Simulation summary

We ran DD-PBE0 on HSE06 geometries on lead on the hafnium site in monoclinic hafnium oxide [P21/c] (charge +1, spin 1/2, about C1 symmetry, nucleus: Pb with 7 O at 2.10 to 2.35 Å, part of the defect, 2.35 Å from the atom with the most spin) (remark: the isotropic part lacks core polarization) and found that its isotropic ²⁰⁷Pb hyperfine coupling a is -66.6 MHz and its b for ²⁰⁷Pb (A∥ = a + 2b) is -5.24 MHz.